With GW (G0W0 from PBE), we obtain for CuPt-ordered Ga₂PAs a calculated minimum direct band gap of 1.530 eV. As measured, GaP0.5As0.5 (alloy, F-43m) has a smallest direct gap of 2.04 eV (polycrystal, 1e+17 carriers per cm³, 300 K, electroreflectance).